{"formula": "Ti3PdSi4", "sg": "Pm", "case": "-1% biaxial strain in the (001) plane", "xc": "DFT-r2SCAN", "D(E) averaged from about 0.2 eV below to about 0.2 eV above E_F [states/eV per atom]": 0.598, "strain energy E_s [meV atom⁻¹]": 1.616, "direction-averaged in-plane stress σ_ip (positive for tension) [GPa]": -1.864}
{"formula": "ordered GaTe0.5Se0.5", "sg": "P-6m2, No. 187", "case": "P = 8 GPa", "xc": "PBE+D3(BJ)", "volume strain ε_V [%]": -14.92}
{"formula": "ordered W0.5Mo0.5O3", "sg": "P21/m, No. 11", "case": "P21/m chemical order, 33% hetero-pairs", "xc": "rev-vdW-DF2", "energy relative to the P21/m ordering with 0% unlike pairs [meV atom⁻¹]": -0.356}
{"formula": "BaSnP2O8", "sg": "P-3m1", "xc": "PET-OMat-S (machine-learned potential)", "lowest optical-branch frequency at the BZ center (negative for an imaginary mode) [cm-1]": -110.2}
{"formula": "Sn2CGe", "sg": "P63mc", "case": "+2% biaxial strain in the (0001) plane", "xc": "DFT (LDA)", "atomic volume [Å³/atom]": 21}
{"formula": "ordered Hf0.5Ti0.5VO4", "sg": "Pm, No. 6", "xc": "DFT-PBE", "magnetic moment per atom [Bohr magnetons per atom]": 0.2}
{"formula": "Zn3SeTe2", "sg": "I-4m2, No. 119", "case": "+2.4% strain applied along the [001] axis", "xc": "DFT (LDA)", "calculated lowest direct bandgap [eV]": 0.822}
{"formula": "Fe2Co3PdNi2", "sg": "Pmm2, No. 25", "xc": "MACE-MPA-0 (machine-learned potential)", "polycrystalline shear modulus in the Voigt-Reuss-Hill approximation [GPa]": 85.52, "Young's modulus (Voigt–Reuss–Hill average) [GPa]": 221.9, "ν (Hill average)": 0.297, "polycrystalline longitudinal sound velocity [km/s]": 5.767, "speed of sound (shear waves, polycrystal) [km/s]": 3.098, "elastic-constant Debye temperature T_D [K]": 450.6}
{"formula": "BaTiO3", "sg": "I4/m, No. 87", "xc": "DFT-r2SCAN", "lattice parameter a [Å]": 12.60, "unit cell dimension c [Å]": 3.847, "ρ [g/cm^3]": 5.073, "avg. NN distance r_NN [Å]": 1.977, "lab value": "BaTiO3 (P4mm): density = 6.02 g/cm³ (300 K)"}
{"formula": "CdHgPCl", "sg": "Pmm2, No. 25", "xc": "MACE-MPA-0 (machine-learned potential)", "atomic volume [Å³/atom]": 29}
{"formula": "Ta2O5", "sg": "Pmmn", "case": "-0.5% biaxial strain in the (100) plane", "xc": "DFT-PBE", "lattice parameter a [Å]": 3.879, "lattice constant b [Å]": 13.04, "unit cell dimension c [Å]": 3.890, "ρ [g/cm^3]": 7.460, "avg. NN distance r_NN [Å]": 1.918, "distance from tantalum to the closest atom in its first coordination shell [Å]": 1.876, "lab value": "unstrained Ta2O5 (phase not stated): density = 8.2 g/cm³ (given as specific gravity)"}
{"formula": "InGa3Al2N6", "sg": "Cm", "case": "+1% biaxial strain in the (001) plane, other dimensions held", "xc": "PET-MAD-S 1.6 (machine-learned potential)", "strain energy E_s [meV atom⁻¹]": 3.102, "direction-averaged in-plane stress σ_ip (positive for tension) [GPa]": 4.189}